First-principles data

* wurtzite GaN, v_Ga–Mg_Ga complex, charge -1, spin 3/2, about C1 symmetry, nucleus: Ga with 4 N at 1.89 to 1.96 Å, 1.89 Å from the atom with the most spin: r2SCAN on HSE06 geometries (remark: the isotropic part lacks core polarization; in a test radical the isotropic part was over 25% off the all-electron value) isotropic ⁶⁹Ga hyperfine coupling a -37.9 MHz, axial ⁶⁹Ga hyperfine coupling b (A∥ = a + 2b) 0.68 MHz
* β-Ga2O3 in C2/m, Mn on Ga's site, charge 0, spin 2, on the Ga site with 6 O at a mean 2.00 Å, about C1 symmetry, nucleus: Ga with 6 O at 1.94 to 2.07 Å, 3.06 Å from the atom with the most spin, mean of 2 alike: DD-PBE0 on HSE06 geometries (remark: the isotropic part lacks core polarization) isotropic ⁶⁹Ga hyperfine coupling a 9.18 MHz, axial ⁶⁹Ga hyperfine coupling b (A∥ = a + 2b) 0.79 MHz
* ZnGaInO4 in P2/m, Cr_Ga defect, Ga and Zn ordered in rows, charge +2, spin 1/2, about Cs symmetry, nucleus: Ga with 5 O at 1.86 to 2.10 Å, 3.33 Å from the atom with the most spin, mean of 2 alike: r2SCAN on HSE06 geometries (remark: the isotropic part lacks core polarization; in a test radical the isotropic part was over 25% off the all-electron value) isotropic ⁶⁹Ga hyperfine coupling a 7.18 MHz, axial ⁶⁹Ga hyperfine coupling b (A∥ = a + 2b) 0.39 MHz